First-principles data

RPBE on rescaled PBEsol geometries predicts that atomic iodine adsorbed on the (111) surface of cubic Cu (space group Fm$\bar{3}$m, no. 225) (unreconstructed, with the B step (close-packed, with a triangular microfacet), on the vicinal (332) surface with terraces 11.7 Å wide, one I per 7.6 Å of step, with I in the terrace's middle, in an fcc hollow, bonded to 3 Cu of the terrace) (remark: not checked against measurements) has an energy relative to its best terrace site of 0.01 eV.